Calculated properties

Q: What does r²SCAN+D3(BJ) give for a 2D sheet of Ga6Te3SeS2 (Cm) (1 layer) (remark: doubtful)?
A: The electron affinity is 3.45 eV.

Q: What does HSE06 give for the (100) Mg2CdS2Se surface (Cmc2_1) (12.3 Å film)?
A: The ionization energy is 6.81 eV.

Q: What does PET-MAD-S 1.6 (machine-learned potential) give for Mg2SeTe (P3m1)?
A: The bulk modulus is 41 GPa.

Q: What does PBEsol give for the (100) LaZrNbN3 surface (P2_1/m) (11.2 Å film)?
A: The surface energy is 2.25 J/m2.

Task: estimate the HSE12s result for Li3ClI2 (Imm2).
Answer: theoretical smallest direct gap 5.258 eV

Q: What does r2SCAN give for a neutral Ru vacancy (site 3 of 3) in Ru3CuAl4 (P4/mmm) (32-atom cell, from the pure elements)?
A: The formation energy is 1.47 eV.

Q: What does LDA give for the (100) WRhNi6 surface (I4/mmm) (5.5 Å film)?
A: The density of states within about 0.2 eV of the Fermi level is 1.484 states/eV per atom, the spin polarisation near the Fermi level is -16.11 % and the largest spin moment on one atom is 0.182 μB.

Q: What does PBEsol give for the (101) Mn5ZnGa4 surface (P4/mmm) (7.9 Å film)?
A: The work function is 3.96 eV.

Task: estimate the LDA result for neutral oxygen in an interstitial position (O_{i}) in TiCu2Ge (P4/mmm) (32-atom cell, from the pure elements) (remark: doubtful: it includes the strain energy of another functional's geometry).
Answer: formation energy -3.74 eV

Q: What does HSE03 give for disilicon carbide (I4_1/amd)?
A: The density of states within about 0.2 eV of the Fermi level is 0.110 states/eV per atom.

Task: estimate the BLYP result for Ru substituting for Fe (site 1 of 6) in Fe6Pt2PdNi (P4mm) (16.7% Ru).
Answer: density of states within about 0.4 eV of the Fermi level 1.082 states/eV per atom, spin polarisation near the Fermi level -41.01 %, net spin moment of the cell 14.53 μB and largest spin moment on one atom 2.936 μB

Q: What does r2SCAN give for the (100) K2PtH4 surface (P4_2/mnm) (13.9 Å film)?
A: The electron affinity is 1.57 eV.